AgAu₃Sn₂ [Cmcm]
functional: r2SCAN meta-GGA
spectral width of the hyperbolic regime: 0.00 eV
avg. Im ε_inter for λ from 800 to 2500 nm: 49